Calculated properties

A-lanthanum sesquioxide, oxygen-site nitrogen, charge -1, at a 4-fold site of O, C3v symmetry by HSE06 at r2SCAN's lattice → average distance between the defect N atom and 4 neighboring La atoms 2.336 Å